crystal  space group  system  functional  average B–As bond length (4 bonds of the defect B, 64-site supercell, single k-point) [Å]  total spin moment m$_{spin}$ [Bohr magnetons]
zinc-blende GaAs  F-43m  B on Ga's site next to Cu on Ga's site, charge -2, Cs symmetry  r²SCAN  2.178  0